Calculated properties

Task: estimate the r²SCAN result for the scandium aluminum nitride ScAlN₂ [I4₁/amd, no. 141] (-3% equibiaxial strain in (110)).
Answer: energy relative to the unstrained cell 34.55 meV/atom and mean in-plane stress, positive in tension -19.01 GPa

Q: What does r²SCAN give for the lead cadmium tin telluride PbCdSn₂Te₄ [P2/m, no. 10] (uniaxial strain ∥ [001]: -2.4%, transverse dimensions constant)?
A: The energy relative to the unstrained cell is 4.525 meV/atom and the uniaxial stress, positive in tension is -1.941 GPa.

Task: estimate the GGA-PBEsol result for the lead selenide PbSe₂ [I4/mcm, no. 140] (+1.5% (001) biaxial strain, out-of-plane dimension fixed).
Answer: energy relative to the unstrained cell 4.652 meV/atom and mean in-plane stress, positive in tension 1.833 GPa

Task: estimate the rVV10 result for InGaS2 [R3m] (+1% uniaxial strain along [0001]).
Answer: energy relative to the unstrained cell 0.268 meV/atom and uniaxial stress, positive in tension 0.348 GPa

Q: What does r²SCAN give for cubic CaSiO₃ perovskite [Pm-3m, no. 221] (+4.5% equibiaxial strain in (110))?
A: The energy relative to the unstrained cell is 59.09 meV/atom and the mean in-plane stress, positive in tension is 21.30 GPa.

Q: What does LDA give for Mg₃SSe₂ [Immm, no. 71] (+1% equibiaxial strain in (001))?
A: The energy relative to the unstrained cell is 1.795 meV/atom and the mean in-plane stress, positive in tension is 1.477 GPa.

Task: estimate the WC result for zinc-blende BeO (+1.5% equibiaxial strain in (001)).
Answer: energy relative to the unstrained cell 3.252 meV/atom and mean in-plane stress, positive in tension 4.939 GPa

Q: What does LDA give for intermetallic Ca₂AuBi [Fm-3m, no. 225] (-2.25% equibiaxial strain in (001))?
A: The energy relative to the unstrained cell is 9.486 meV/atom and the mean in-plane stress, positive in tension is -2.601 GPa.

Task: estimate the SevenNet-0 (machine-learned potential) result for BaLaTe2 [R-3m] (+2% biaxial strain in the (0001) plane, other dimensions held).
Answer: energy relative to the unstrained cell 7.897 meV/atom and mean in-plane stress, positive in tension 1.540 GPa

Task: estimate the LDA+U result for Mg3Zn2Se5 [I-4m2] (+1% uniaxial strain along [110]).
Answer: energy relative to the unstrained cell 0.235 meV/atom and uniaxial stress, positive in tension 0.345 GPa

Q: What does GGA-PBEsol give for ZnCd₂C₃N₆ [C2/m, no. 12] (+2% (010) biaxial strain, out-of-plane dimension fixed)?
A: The energy relative to the unstrained cell is 8.584 meV/atom and the mean in-plane stress, positive in tension is 5.402 GPa.

Q: What does rigid-ion Morse (force field) give for BaGeO₃ [R-3, no. 148] (+0.5% equibiaxial strain in (11-20))?
A: The energy relative to the unstrained cell is 0.469 meV/atom and the mean in-plane stress, positive in tension is 1.062 GPa.